Relaxed structures from a DFT study of interstitial O near the interface of SiO2 on Si(001)

They can include metastable forms and reference structures, such as a clean host or a free molecule. Learned potentials proposed many of the starting structures, and made any amorphous part.

A periodic cell (H6O87Si166, charge +2), relaxed in r2SCAN:
259
Lattice="12.1738 0 0 0 12.1738 0 -0.3008 0.1299 29.8115" pbc="T T T"
O 0.97 8.322 -0.001
O 5.974 6.059 0.104
Si 9.374 11.246 0.09
O 3.81 1.383 0.236
Si 2.468 8.946 0.372
Si 2.255 0.93 0.52
O 10.417 10.067 0.463
Si 4.481 5.544 0.61
Si 11.728 7.665 0.605
Si 7.123 10.569 0.606
Si 5.291 1.912 0.703
Si 11.902 3.908 0.715
Si 7.465 6.614 0.651
Si 9.552 3.272 0.882
O 9.903 0.28 1.02
Si 2.323 10.979 1.686
Si 3.523 7.337 1.821
Si 6.119 0.064 1.929
Si 1.106 2.44 1.95
Si 7.204 8.59 1.917
Si 10.904 9.424 1.91
Si 8.413 4.96 2.025
Si 12.104 5.863 1.988
Si 4.817 3.737 2.075
Si 9.665 1.381 2.209
Si 0.514 10.406 3.149
Si 4.176 11.554 3.139
Si 1.768 6.64 3.248
Si 5.33 8.007 3.227
Si 2.917 3.135 3.308
Si 9.039 9.084 3.317
Si 7.808 0.68 3.43
Si 11.577 1.783 3.447
Si 6.644 4.282 3.404
Si 10.245 5.549 3.378
Si 1.129 8.549 4.549
Si 3.554 1.215 4.566
Si 5.991 6.177 4.643
Si 4.755 9.799 4.63
Si 10.875 3.677 4.7
Si 2.358 4.912 4.725
Si 8.45 10.955 4.67
Si -0.045 12.105 4.718
Si 7.21 2.475 4.786
Si 9.65 7.34 4.757
Si 1.78 0.606 6.013
Si 5.335 1.837 6.02
Si 0.518 4.309 6.049
Si 4.2 5.525 6.034
Si 11.52 7.97 6.014
Si 2.934 9.158 5.972
Si 6.597 10.368 6.006
Si 10.264 11.558 6.043
Si 9.062 3.074 6.079
Si 7.801 6.736 6.057
Si 9.671 1.23 7.401
Si 1.143 2.451 7.369
Si 4.776 3.675 7.387
Si 8.427 4.905 7.416
Si 12.097 6.139 7.396
Si 3.568 7.353 7.379
Si 7.205 8.562 7.412
Si 10.883 9.758 7.418
Si 2.363 10.968 7.384
Si 5.991 12.197 7.38
Si 7.82 0.644 8.734
Si 11.493 1.862 8.743
Si 2.956 3.077 8.739
Si 10.27 5.524 8.75
Si 1.755 6.728 8.746
Si 4.172 11.582 8.747
Si 6.601 4.275 8.759
Si 5.39 7.939 8.767
Si 9.042 9.152 8.77
Si 0.53 10.399 8.756
Si -0.072 0.059 10.116
Si 3.564 1.25 10.099
Si 7.233 2.463 10.118
Si 10.897 3.697 10.108
Si 2.37 4.899 10.11
Si 5.987 6.095 10.133
Si 9.634 7.312 10.13
Si 1.127 8.553 10.088
Si 4.787 9.772 10.115
Si 8.438 11.007 10.101
Si 5.391 1.855 11.45
Si 2.946 9.144 11.445
Si 1.742 0.67 11.484
Si 9.065 3.109 11.466
Si 0.57 4.281 11.473
Si 4.174 5.494 11.519
Si 7.818 6.685 11.51
Si 11.479 7.934 11.453
Si 6.607 10.409 11.462
Si 10.255 11.643 11.456
Si 5.997 0.062 12.832
Si 9.685 1.311 12.83
Si -0.032 6.112 12.8
Si 3.537 7.349 12.844
Si 7.184 8.558 12.778
Si 10.834 9.779 12.753
Si 2.335 10.971 12.768
Si 1.19 2.491 12.897
Si 4.808 3.644 12.857
Si 8.447 4.869 12.916
Si 8.989 9.215 14.116
Si 0.489 10.343 14.094
Si 4.135 11.563 14.138
Si 7.829 0.763 14.164
Si 11.499 1.927 14.221
Si 10.365 5.519 14.191
Si 5.376 7.986 14.174
Si 3.052 3.019 14.296
Si 6.59 4.23 14.285
Si 1.74 6.7 14.252
Si 9.721 7.416 15.415
Si 8.365 11.076 15.429
Si -0.103 12.174 15.423
Si 5.981 6.167 15.485
Si 1.049 8.555 15.539
Si 4.773 9.793 15.547
Si 3.592 1.11 15.64
Si 2.518 4.904 15.606
Si 10.941 3.738 15.657
Si 7.158 2.401 15.762
Si 7.951 6.606 16.669
Si 10.271 11.463 16.725
Si 1.768 0.119 16.824
Si 2.824 9.36 16.832
Si 6.442 10.94 16.788
Si 8.904 3.567 16.905
Si 11.244 8.482 16.891
Si 5.543 1.056 17.009
Si 0.707 4.354 16.963
Si 4.32 5.585 17.026
O 8.301 5.079 17.126
O 10.737 9.979 17.238
O 2.315 10.829 17.319
O 0.46 5.811 17.648
H 4.803 4.345 17.704
H 10.019 0.168 17.897
O 7.853 7.643 17.914
O 1.254 0.776 18.217
O 1.062 3.358 18.201
O 3.061 8.421 18.153
O 6.907 10.178 18.174
O 9.252 3.12 18.438
O 11.339 7.862 18.387
Si 4.144 7.309 18.667
Si 7.031 8.694 18.826
Si 11.728 6.376 18.865
O 5.532 8.111 18.939
O 10.4 5.478 18.968
Si 1.596 2.102 19.068
Si 4.617 1.336 19.216
O 3.209 2.18 19.235
Si 9.696 4.17 19.608
O 4.337 12.003 19.801
O 3.739 6.689 20.113
O 5.636 2.124 20.19
O 0.402 6.422 20.221
O 7.837 8.828 20.214
O 8.427 4.665 20.439
O 0.815 2.005 20.477
O 10.802 3.453 20.5
H 2.111 11.053 20.583
O 6.078 5.719 20.767
O 8.017 1.459 21.042
Si 3.45 11.405 21.049
O 10.617 0.904 21.129
O 8.798 11.146 21.092
Si 11.558 2.227 21.204
Si 4.721 6.373 21.379
Si 6.577 2.022 21.505
Si 7.269 4.93 21.513
Si 8.105 9.752 21.52
Si 9.14 0.452 21.628
Si 0.299 6.928 21.746
O 4.126 10.06 21.682
H 2.956 8.645 21.929
O 10.978 7.462 22.026
O 6.752 3.511 22.103
O 5.166 7.736 22.139
O 1.149 8.286 22.101
O 3.378 0.358 22.203
O 6.668 9.994 22.21
O 4.058 5.262 22.339
O 2.523 7.922 22.413
O 5.892 1.069 22.633
O 9.052 9.063 22.612
Si 5.264 9.294 22.559
O 11.773 2.677 22.74
O 0.721 5.675 22.658
O 7.75 5.834 22.767
O 9.026 0.544 23.242
Si 4.369 1.145 23.206
O 3.933 2.692 23.151
O 9.966 4.603 23.241
Si 10.232 8.196 23.26
Si 3.892 4.237 23.574
Si 10.989 3.524 23.878
Si 8.894 5.632 23.89
O 2.45 4.485 24.248
Si 1.072 5.292 24.186
O 9.596 7.048 24.215
O 11.235 9.08 24.183
O 5.03 9.439 24.16
O 11.291 0.243 24.436
Si 9.839 0.936 24.575
O 4.265 0.461 24.679
O 5.032 4.501 24.702
O 10.081 2.522 24.757
O -0.09 4.315 24.768
O 1.707 12.017 24.925
O 1.155 6.643 25.046
O 4.812 7.054 25.106
O 8.307 5.04 25.262
Si 5.443 8.506 25.425
O 7.067 8.482 25.597
Si 0.226 12.152 25.565
Si 3.09 0.113 25.738
Si 11.174 9.36 25.79
O 9.048 0.433 25.872
Si 4.924 5.63 25.855
O 9.588 9.448 26.09
O -0.223 10.726 26.231
Si 1.106 7.37 26.478
O 2.248 8.518 26.51
O 0.309 1.298 26.551
O 11.849 8.127 26.618
Si 8.076 9.259 26.603
O 2.909 1.4 26.72
Si 7.7 5.056 26.746
O 3.292 11.012 26.712
O 3.635 5.289 26.751
O 6.241 5.747 26.78
O 4.813 8.983 26.846
O 7.448 10.738 26.822
O 7.41 3.54 27.203
Si 3.319 9.484 27.226
Si 8.275 12.084 27.164
Si 1.548 1.929 27.427
O 1.73 3.551 27.602
O 1.353 6.216 27.617
O 8.713 5.852 27.743
O 7.261 1.011 27.761
Si 2.448 5.013 27.796
O 8.181 8.464 28.011
O 9.332 11.734 28.345
Si 7.272 2.49 28.401
Si 8.736 7.135 28.759
O 3.029 9.391 28.831
O 1.268 1.225 28.872
H -0.156 4.272 29.124
H 6.019 10.483 29.186
O 5.888 2.589 29.257
O 8.553 2.77 29.346
O 3.149 5.142 29.265
O 10.267 7.392 29.311

A periodic cell (H6O87Si166, charge +2), relaxed in r2SCAN:
259
Lattice="12.1738 0 0 0 12.1738 0 -0.3008 0.1299 29.8115" pbc="T T T"
O 0.961 8.334 0.023
O 5.973 6.072 0.125
Si 9.373 11.26 0.101
O 3.816 1.407 0.232
Si 2.459 8.951 0.399
Si 2.265 0.948 0.535
O 10.426 10.091 0.474
Si 4.481 5.56 0.636
Si 11.716 7.68 0.624
Si 7.126 10.579 0.621
Si 5.298 1.943 0.693
Si 11.909 3.924 0.725
Si 7.462 6.622 0.681
Si 9.559 3.294 0.89
O 9.904 0.305 1.015
Si 2.332 10.995 1.695
Si 3.525 7.351 1.845
Si 6.126 0.091 1.923
Si 7.207 8.604 1.935
Si 10.906 9.444 1.922
Si 1.118 2.46 1.96
Si 8.422 4.973 2.044
Si 12.109 5.877 1.998
Si 4.827 3.75 2.089
Si 9.673 1.4 2.21
Si 4.189 11.572 3.139
Si 5.336 8.022 3.243
Si 0.523 10.421 3.158
Si 2.928 3.151 3.319
Si 1.772 6.652 3.263
Si 9.046 9.1 3.328
Si 7.817 0.696 3.427
Si 11.588 1.797 3.448
Si 6.655 4.294 3.415
Si 10.256 5.562 3.392
Si 3.567 1.229 4.567
Si 1.139 8.565 4.558
Si 4.766 9.819 4.636
Si 10.896 3.689 4.705
Si 2.375 4.927 4.736
Si 6.005 6.19 4.651
Si 8.458 10.973 4.671
Si -0.034 12.122 4.721
Si 7.23 2.49 4.788
Si 9.666 7.356 4.765
Si 1.794 0.619 6.011
Si 5.353 1.855 6.012
Si 4.218 5.54 6.043
Si 11.536 7.983 6.024
Si 2.947 9.174 5.978
Si 6.611 10.383 6.007
Si 10.274 11.572 6.042
Si 9.085 3.084 6.078
Si 0.539 4.317 6.055
Si 7.819 6.745 6.059
Si 6.012 0.048 7.368
Si 9.69 1.243 7.401
Si 1.171 2.461 7.371
Si 4.802 3.686 7.386
Si 8.456 4.913 7.413
Si -0.054 6.149 7.399
Si 3.586 7.369 7.383
Si 7.223 8.573 7.405
Si 10.897 9.776 7.418
Si 2.379 10.986 7.386
Si 7.836 0.659 8.731
Si 11.517 1.867 8.735
Si 2.987 3.084 8.74
Si 6.635 4.276 8.749
Si 1.778 6.735 8.75
Si 4.196 11.618 8.732
Si 10.299 5.526 8.751
Si 5.413 7.955 8.764
Si 9.06 9.16 8.764
Si 0.546 10.418 8.756
Si -0.045 0.078 10.121
Si 3.595 1.267 10.114
Si 7.248 2.469 10.126
Si 10.921 3.689 10.104
Si 2.396 4.899 10.107
Si 6.024 6.098 10.109
Si 9.668 7.321 10.118
Si 1.149 8.568 10.077
Si 4.83 9.818 10.081
Si 8.459 11.018 10.086
Si 2.988 9.209 11.384
Si 10.275 11.644 11.441
Si 1.766 0.694 11.496
Si 5.414 1.869 11.485
Si 9.091 3.087 11.461
Si 0.595 4.26 11.465
Si 4.22 5.49 11.488
Si 7.854 6.686 11.485
Si 11.511 7.94 11.45
Si 6.635 10.443 11.458
Si 3.642 7.413 12.713
Si 7.241 8.578 12.732
Si 10.876 9.797 12.744
Si 9.689 1.281 12.836
Si 0.015 6.099 12.77
Si 2.373 10.996 12.76
Si 6.039 0.078 12.874
Si 1.2 2.495 12.937
Si 4.806 3.66 12.892
Si 8.474 4.858 12.88
Si 10.393 5.488 14.138
Si 1.878 6.759 14.066
Si 5.442 8.008 14.107
Si 9.025 9.238 14.088
Si 0.536 10.357 14.091
Si 7.872 0.755 14.247
Si 11.496 1.851 14.234
Si 4.156 11.586 14.155
Si 6.629 4.227 14.274
Si 3.038 3.053 14.369
Si 9.755 7.401 15.313
Si 6.068 6.203 15.42
Si 1.138 8.51 15.423
Si 2.671 5.108 15.539
Si 4.836 9.785 15.502
Si 8.41 11.038 15.504
Si -0.084 12.127 15.498
Si 10.815 3.657 15.587
Si 3.574 1.104 15.688
Si 7.139 2.419 15.823
O 1.34 5.131 16.493
Si 8 6.683 16.613
Si 2.906 9.255 16.75
Si 11.36 8.299 16.755
Si 6.438 10.947 16.822
Si 10.351 11.271 16.815
Si 8.864 3.633 16.938
Si 1.801 12.187 16.9
Si 4.477 5.592 16.997
Si 5.518 1.066 17.054
O 8.353 5.181 17.139
Si 0.314 4.089 17.159
O 2.387 10.706 17.238
O 10.865 9.769 17.257
H 4.933 4.298 17.59
O 1.134 2.826 17.737
O 7.854 7.759 17.816
H 10.122 12.074 18.043
O 11.533 7.425 18.093
O 3.135 8.33 18.076
O 6.817 10.201 18.238
O 1.379 0.436 18.423
O 9.317 3.299 18.464
O 11.934 4.825 18.455
Si 4.199 7.249 18.679
Si 7.033 8.704 18.839
Si 1.557 1.924 19.021
O 5.573 8.046 19.03
Si 11.499 6.21 19.138
Si 4.573 1.354 19.271
O 3.142 2.163 19.293
O 9.99 5.836 19.591
Si 9.511 4.279 19.767
O 4.311 12.018 19.851
O 3.666 6.66 20.096
O 7.895 8.814 20.192
O 0.637 2.092 20.332
O 5.562 2.17 20.253
O 0.393 6.541 20.278
O 8.097 4.407 20.483
O 10.624 3.529 20.629
H 2.095 10.993 20.58
O 5.918 5.676 20.898
O 10.505 0.934 21.113
O 8.653 11.177 21.082
Si 3.411 11.397 21.078
O 7.917 1.506 21.152
Si 11.438 2.269 21.181
Si 4.548 6.35 21.434
Si 8.094 9.723 21.524
Si 9.043 0.459 21.648
Si 6.462 2.035 21.598
Si 7.095 4.873 21.636
H 2.026 8.677 21.616
O 4.106 10.095 21.733
Si 0.531 6.992 21.816
O 11.336 7.786 22.128
O 1.856 7.869 22.104
O 3.237 0.36 22.217
O 4.957 7.698 22.215
O 6.653 9.803 22.238
O 6.557 3.492 22.302
O 3.824 5.253 22.374
O 9.16 9.118 22.56
Si 5.18 9.247 22.589
O 5.757 1.023 22.657
O 11.744 2.653 22.727
O 0.66 5.664 22.724
O 7.718 5.833 22.781
Si 4.237 1.127 23.232
O 3.802 2.675 23.206
O 9.937 4.6 23.203
O 8.988 0.461 23.266
Si 10.346 8.308 23.276
Si 3.766 4.223 23.622
Si 10.934 3.504 23.852
Si 8.918 5.674 23.856
O 9.683 7.074 24.095
O 4.988 9.441 24.195
Si 0.981 5.277 24.254
O 11.231 9.2 24.306
O 2.359 4.469 24.371
O 11.243 0.243 24.501
Si 9.78 0.917 24.586
O 4.172 0.431 24.698
O 9.99 2.511 24.704
O 4.956 4.512 24.692
O -0.183 4.283 24.797
O 1.63 11.995 25.008
O 1.042 6.639 25.106
O 4.789 7.06 25.131
O 8.365 5.133 25.268
Si 5.416 8.511 25.451
O 7.04 8.49 25.633
Si 0.159 12.182 25.654
Si 3.027 12.277 25.789
O 8.983 0.444 25.889
Si 4.902 5.628 25.861
Si 11.135 9.415 25.914
O 9.544 9.448 26.177
O 11.871 10.793 26.385
Si 1.065 7.389 26.53
O 2.224 8.522 26.516
O 0.262 1.357 26.594
O 2.867 1.409 26.749
Si 7.719 5.079 26.734
O 11.827 8.172 26.713
Si 8.023 9.271 26.66
O 3.632 5.308 26.793
O 6.24 5.723 26.756
O 3.261 11.015 26.767
O 4.789 8.984 26.875
O 7.394 10.751 26.866
O 7.458 3.55 27.178
Si 8.232 12.095 27.191
Si 3.295 9.479 27.252
Si 1.519 1.96 27.46
O 1.719 3.578 27.636
O 1.346 6.241 27.666
O 7.237 1.033 27.798
Si 2.442 5.035 27.832
O 8.697 5.879 27.763
O 8.117 8.477 28.069
Si 7.275 2.528 28.4
O 9.31 11.742 28.352
Si 8.716 7.149 28.791
O 1.251 1.245 28.901
O 3.015 9.37 28.853
H -0.154 4.293 29.133
H 6.02 10.49 29.204
O 5.887 2.651 29.251
O 3.141 5.156 29.302
O 10.25 7.416 29.331
O 8.551 2.806 29.354

A periodic cell (H6O87Si166), relaxed in r2SCAN:
259
Lattice="12.1738 0 0 0 12.1738 0 -0.3008 0.1299 29.8115" pbc="T T T"
O 0.966 8.325 0.015
O 5.979 6.07 0.108
Si 9.357 11.251 0.112
O 3.829 1.406 0.185
Si 2.463 8.946 0.405
Si 2.282 0.931 0.526
O 10.42 10.092 0.474
Si 4.489 5.55 0.641
Si 7.115 10.563 0.635
Si 5.315 1.941 0.656
Si 11.918 3.918 0.727
Si 7.461 6.609 0.7
Si 11.732 7.68 0.654
Si 9.569 3.289 0.88
O 9.878 0.304 1.014
Si 2.337 10.989 1.672
Si 3.523 7.341 1.825
Si 6.124 0.098 1.908
Si 1.128 2.439 1.938
Si 7.207 8.59 1.944
Si 10.91 9.445 1.925
Si 8.42 4.956 2.047
Si 12.109 5.868 1.996
Si 4.837 3.733 2.063
Si 9.667 1.404 2.212
Si 4.185 11.574 3.139
Si 5.326 8.013 3.246
Si 0.523 10.429 3.159
Si 2.93 3.144 3.308
Si 1.772 6.646 3.265
Si 9.044 9.102 3.336
Si 7.809 0.701 3.429
Si 11.59 1.791 3.441
Si 6.647 4.282 3.418
Si 10.253 5.557 3.395
Si 1.129 8.559 4.542
Si 3.549 1.226 4.562
Si 5.996 6.183 4.645
Si 4.755 9.815 4.627
Si 10.882 3.681 4.697
Si 2.374 4.92 4.722
Si 8.442 10.973 4.669
Si -0.045 12.119 4.72
Si 7.206 2.483 4.796
Si 9.657 7.351 4.763
Si 1.781 0.618 6.019
Si 5.331 1.839 6.026
Si 0.527 4.311 6.047
Si 4.205 5.535 6.044
Si 11.527 7.98 6.021
Si 2.932 9.168 5.973
Si 6.596 10.378 6.014
Si 10.263 11.567 6.046
Si 9.068 3.078 6.082
Si 7.803 6.744 6.062
Si 9.669 1.236 7.403
Si 1.144 2.462 7.372
Si 4.777 3.683 7.387
Si 8.43 4.91 7.415
Si -0.07 6.143 7.391
Si 3.568 7.364 7.379
Si 7.205 8.568 7.412
Si 10.879 9.765 7.419
Si 2.356 10.975 7.385
Si 5.983 12.202 7.385
Si 7.82 0.648 8.739
Si 11.493 1.866 8.748
Si 2.955 3.087 8.746
Si 10.271 5.53 8.749
Si 6.6 4.281 8.762
Si 1.754 6.735 8.75
Si 5.388 7.949 8.771
Si 9.043 9.155 8.775
Si 0.528 10.403 8.763
Si 4.168 11.583 8.754
Si -0.078 0.064 10.123
Si 3.557 1.256 10.101
Si 7.229 2.469 10.121
Si 10.894 3.702 10.11
Si 2.37 4.909 10.118
Si 5.985 6.102 10.137
Si 9.635 7.312 10.137
Si 1.119 8.555 10.098
Si 4.782 9.775 10.122
Si 8.433 11.007 10.106
Si 2.944 9.146 11.448
Si 1.739 0.673 11.492
Si 5.386 1.859 11.456
Si 9.058 3.114 11.473
Si 0.562 4.288 11.478
Si 4.168 5.505 11.527
Si 7.813 6.687 11.512
Si 11.473 7.93 11.464
Si 6.607 10.408 11.467
Si 10.256 11.639 11.463
Si 5.995 0.064 12.835
Si 9.677 1.312 12.832
Si -0.043 6.106 12.824
Si 7.181 8.558 12.789
Si 10.826 9.774 12.77
Si 2.326 10.969 12.773
Si 1.178 2.499 12.904
Si 4.802 3.651 12.865
Si 8.441 4.873 12.928
Si 3.525 7.356 12.862
Si 8.981 9.21 14.12
Si 0.492 10.328 14.093
Si 4.137 11.563 14.131
Si 7.827 0.766 14.174
Si 11.488 1.923 14.23
Si 10.347 5.514 14.207
Si 5.369 7.986 14.171
Si 3.039 3.032 14.302
Si 6.577 4.235 14.296
Si 1.728 6.707 14.261
Si 9.705 7.414 15.437
Si 8.364 11.078 15.441
Si -0.104 12.162 15.413
Si 5.968 6.174 15.503
Si 3.59 1.115 15.625
Si 2.49 4.911 15.627
Si 1.039 8.553 15.572
Si 4.768 9.792 15.551
Si 10.914 3.723 15.681
Si 7.16 2.41 15.774
Si 7.933 6.607 16.664
Si 10.277 11.457 16.721
Si 1.778 0.109 16.791
Si 2.827 9.359 16.824
Si 6.431 10.942 16.777
Si 11.228 8.475 16.893
Si 5.538 1.064 16.995
Si 8.885 3.575 16.958
Si 0.673 4.349 16.966
Si 4.299 5.589 17.037
O 8.289 5.09 17.165
O 10.727 9.977 17.26
O 2.324 10.832 17.32
H 4.787 4.362 17.737
O 0.377 5.789 17.668
H 10.033 0.176 17.886
O 7.828 7.648 17.915
O 1.263 0.774 18.183
O 1.054 3.363 18.212
O 3.062 8.439 18.174
O 6.862 10.178 18.178
O 11.287 7.856 18.401
O 9.197 3.144 18.512
Si 4.132 7.315 18.677
Si 7.012 8.698 18.822
Si 11.671 6.375 18.89
Si 1.595 2.089 19.04
O 5.525 8.092 18.996
O 10.345 5.487 19.071
Si 4.623 1.357 19.196
O 3.204 2.187 19.238
Si 9.661 4.165 19.698
O 4.358 12.026 19.786
O 5.634 2.149 20.186
O 0.367 6.432 20.226
O 3.681 6.735 20.152
O 7.838 8.852 20.201
O 0.792 1.939 20.435
O 10.798 3.419 20.547
O 8.407 4.666 20.568
H 2.241 10.88 20.589
O 6.032 5.739 20.784
O 10.548 0.849 21.042
O 8.455 11.307 20.989
Si 3.54 11.367 21.045
H 2.404 7.987 21.131
O 8.028 1.657 21.156
Si 11.542 2.137 21.166
Si 4.669 6.361 21.406
Si 6.523 2.092 21.536
Si 8.15 9.795 21.478
Si 9.061 0.497 21.596
Si 7.205 4.962 21.583
Si 0.543 6.982 21.728
O 4.398 10.158 21.69
O 1.726 8.081 21.808
O 3.346 0.337 22.179
O 6.601 3.577 22.162
O 5.033 7.7 22.221
O 11.364 7.675 22.249
O 3.971 5.243 22.342
O 9.475 9.405 22.3
O 6.863 9.674 22.442
O 5.851 1.088 22.629
O 0.852 5.663 22.612
Si 5.319 9.236 22.63
O 11.837 2.433 22.737
O 7.588 5.903 22.849
O 10.135 5.41 23.037
O 9.741 3.994 23.097
O 9.074 0.455 23.217
Si 4.32 1.126 23.195
O 3.855 2.668 23.164
Si 10.393 8.477 23.233
Si 3.84 4.214 23.589
Si 11.024 3.268 23.861
Si 8.834 6.015 23.868
O 9.371 7.516 24.067
Si 1.034 5.263 24.153
O 5.019 9.418 24.22
O 2.42 4.468 24.318
O 11.288 9.271 24.322
O 11.294 12.216 24.5
Si 9.854 0.759 24.588
O -0.163 4.267 24.639
O 4.239 0.425 24.661
O 5.014 4.473 24.683
O 10.193 2.317 24.849
O 1.042 6.604 25.043
O 1.7 11.931 24.979
O 4.83 7.022 25.11
O 8.497 5.288 25.265
Si 5.446 8.473 25.471
O 7.069 8.461 25.656
Si 0.237 12.096 25.651
O 8.986 0.279 25.833
Si 4.955 5.594 25.849
Si 3.098 12.235 25.752
Si 11.174 9.401 25.941
O 9.584 9.461 26.22
O 0.331 1.304 26.54
Si 1.09 7.34 26.48
O 2.241 8.484 26.473
O -0.204 10.736 26.451
O 2.925 1.355 26.723
Si 7.799 5.104 26.718
O 6.304 5.713 26.72
O 11.843 8.107 26.674
Si 8.053 9.248 26.685
O 3.338 10.961 26.712
O 3.692 5.259 26.779
O 4.8 8.905 26.895
O 7.386 10.711 26.898
O 7.543 3.558 27.116
Si 3.307 9.434 27.24
Si 8.235 12.058 27.184
Si 1.574 1.908 27.439
O 1.772 3.529 27.593
O 1.384 6.183 27.595
O 7.271 1.058 27.707
Si 2.487 4.991 27.811
O 8.741 5.871 27.792
O 8.139 8.45 28.084
Si 7.308 2.539 28.352
O 9.301 11.742 28.359
Si 8.738 7.137 28.834
O 2.994 9.356 28.826
O 1.279 1.202 28.87
H -0.152 4.298 29.131
O 5.909 2.64 29.192
H 6.016 10.474 29.212
O 8.566 2.808 29.326
O 3.162 5.138 29.28
O 10.271 7.419 29.345
